First-principles data

hydroxylated α-cristobalite SiO2(101) with 4.9 nm⁻² single (≡Si–OH) silanols, one impact of a neutral 50 eV Ar atom, θ = 0° from the surface normal, impact parameter b = 0.60 Å (H, height 0.1 Å) and 1.31 Å (O, depth 0.3 Å), T_slab = 0 K, depth = 0 at the topmost host atom, negative above; r2SCAN molecular dynamics (remark: the total energy wasn't well conserved; one trajectory, not a mean); kinetic energy of the projectile at t = 0.8 fs: 50.02 eV; kinetic energy of the projectile at t = 5 fs: 49.94 eV; kinetic energy of the projectile at t = 9.2 fs: 48.99 eV; kinetic energy of the projectile at t = 13.4 fs: 44.05 eV; kinetic energy of the projectile at t = 18.4 fs: 35.45 eV; kinetic energy of the projectile at t = 23.6 fs: 31.75 eV
aminated monoclinic HfO2(001), with 3.8 bridging NH2 and 3.8 bridging OH per nm², after adding 3.8 HF per nm², one impact of a neutral 25 eV Ar atom, θ = 0° from the surface normal, impact parameter b = 0.12 Å (F, height 0.3 Å) and 1.94 Å (Hf, depth 0.8 Å), T_slab = 0 K, depth = 0 at the topmost host atom, negative above; r2SCAN molecular dynamics (remark: the total energy wasn't well conserved; one trajectory, not a mean); kinetic energy of the projectile at t = 1.2 fs: 25.03 eV; kinetic energy of the projectile at t = 7.1 fs: 25.01 eV; kinetic energy of the projectile at t = 13 fs: 24.39 eV; kinetic energy of the projectile at t = 19 fs: 19.25 eV; kinetic energy of the projectile at t = 22.7 fs: 11.51 eV; kinetic energy of the projectile at t = 29.2 fs: 3.15 eV
rearranged form of bare β-Si3N4(0001), one impact of a neutral 25 eV Ar atom, incident along the normal, on a line that passes 0.67 Å from N 0.5 Å below the top and 1.64 Å from Si 0.9 Å below the top, slab at 0 K, depths below the host's highest atom, negative above it; r2SCAN molecular dynamics (remark: one trajectory, not a mean); kinetic energy of the projectile at t = 42 fs: 5.51 eV; kinetic energy of the projectile at t = 55.1 fs: 4.16 eV; kinetic energy of the projectile at t = 116.8 fs: 0.75 eV; kinetic energy of the projectile at t = 167.3 fs: 2.20 eV; kinetic energy of the projectile at t = 220.2 fs: 3.44 eV; kinetic energy of the projectile at t = 253.4 fs: 3.45 eV
F-modified Si(100) (13.5 F nm⁻² added to the bare p(2×2) buckled-dimer reconstruction), one impact of a neutral 15 eV Ar atom, θ = 0° from the surface normal, impact parameter b = 0.72 Å (F, height 1.0 Å) and 1.81 Å (Si, depth 0.2 Å), T_slab = 0 K, depth = 0 at the topmost host atom, negative above; r2SCAN molecular dynamics (remark: one trajectory, not a mean); kinetic energy of the projectile at t = 80.7 fs: 0.77 eV; kinetic energy of the projectile at t = 113.7 fs: 0.71 eV; kinetic energy of the projectile at t = 146.6 fs: 0.83 eV; kinetic energy of the projectile at t = 206.5 fs: 0.96 eV; kinetic energy of the projectile at t = 236.5 fs: 0.97 eV